Calculations on a Ga atom (neighbours O at 1.82, 1.83, 1.88 and 1.89 Å; nearest metal Zn at 2.85 Å; 3.8 Å from the defect) at interstitial H (charge +1; as a hydroxyl; nearest metals Ga at 2.3 Å, Zn at 2.6 Å, Zn at 2.6 Å, Ga at 3.0 Å and Zn at 3.3 Å) in amorphous ternary oxide containing gallium and zinc in a mole ratio of 2 to 1 with LAK on r2SCAN geometries (remark: such values missed their lab check; a learned potential made the glass) yield a ⁷¹Ga QCC (C_Q) of 14.6 MHz and an EFG tensor asymmetry of 0.80. Calculations on an O atom (neighbours Ga at 1.92 Å (which has 4 O), Ga at 2.00 Å (4 O), Zn at 2.06 Å (4 O), Zn at 2.26 Å (4 O); 2.39 Å from the defect) at an O vacancy (charge +2; the missing O was bonded to 1 Ga and 3 Zn; nearest metals Ga at 2.0 Å, Zn at 2.1 Å, Zn at 2.7 Å, Zn at 2.8 Å and Ga at 3.4 Å) in a-In–Ga–Zn–O with cation ratio In:Ga:Zn = 1:3:6 with LAK with a full core hole on r2SCAN geometries (remark: such values missed their lab check; a learned potential made the glass) yield a shift in the O K-edge absorption threshold with respect to the same atom without the defect of 0.28 eV and a ΔE_centroid (O K-edge XAS, relative to the same atom without the defect) of -0.25 eV.